r2SCAN meta-GGA gives substitutional hafnium on the zirconium site (HfZr) in ZrLaTe$_3$ (C2/m) (sublattice concentration 1/6) a density of states within about 0.4 eV of the Fermi level of 0.515 states/eV per atom. vdW-DF-C09 predicts that a neutral oxygen vacancy defect (VO) (site 2 of 2) in Fe$_3$LaBa$_2$O$_9$ (P$\bar{3}$m1) (45-atom host supercell) has a density of states within about 0.4 eV of the Fermi level of 0.361 states/eV per atom, a spin polarisation near the Fermi level of -44.03 %, a net spin moment of the cell of 32.07 μB and a largest spin moment on one atom of 3.134 μB. r²SCAN+SOC gives AlB2-type tantalum diboride a density of states within about 0.4 eV of the Fermi level of 0.301 states/eV per atom. DFT-LDA predicts that a neutral palladium vacancy defect (VPd) (site 4 of 4) in Pd$_9$TiY$_2$ (P4/mmm) (24-atom host supercell) has a density of states within about 0.4 eV of the Fermi level of 0.413 states/eV per atom. DFT (PBEsol) predicts that neutral antisite lanthanum on the rhodium sublattice (LaRh) in Al$_5$RhLa (P4/mmm) (28-atom host supercell) (remark: doubtful: a label or description may not fit the structure that was computed) has a density of states within about 0.4 eV of the Fermi level of 0.469 states/eV per atom. DFT (PBEsol) gives As substituting for Ge in Sc3CoIn3Ge2 (P31m) (1 in 6) a density of states within about 0.4 eV of the Fermi level of 0.518 states/eV per atom. MS-PBEl predicts that Li$_6$Pt (C2/m) has a density of states within about 0.4 eV of the Fermi level of 0.358 states/eV per atom. HSE06 hybrid DFT predicts that substitutional antimony on the chromium site (SbCr) in L12 Pt$_3$Cr (sublattice concentration 1/8) has a density of states within about 0.4 eV of the Fermi level of 0.769 states/eV per atom, a spin polarisation near the Fermi level of 33.80 % and a largest spin moment on one atom of 3.523 μB.